DFT results

compound & case & theory & remark & q for all E_F within the Ge band gap [e] \\
\hline
three-coordinate N bonded to three Ge atoms in place of a dangling-bond Ge near the Al2O3/Ge(001) boundary & 0.5 Å into the Ge from interface 2, the lower (001) face of Ge against Al2O3 & r2SCAN & one site in one model; shallow levels aren't counted & 0.00 \\